Calculated properties

crystal & space group & system & functional & electron affinity χ [eV] \\
\hline
Cd3S2Te & P6_3mc, No. 186 & (10-10)-oriented surface, d_slab = 11.1 Å & PBEsol & 4.41 \\
K2AgAuS2 & C2/m, No. 12 & (010)-oriented surface, d_slab = 6.3 Å & HISS & 2.18 \\
La2ZnCrO6 & R-3, No. 148 & (11-20)-oriented surface, d_slab = 11.1 Å & PBEsol & 4.49 \\
Ba2GeO4 & I4/mmm, No. 139 & (001)-oriented surface, d_slab = 6.5 Å & MS-PBEl & 0.77 \\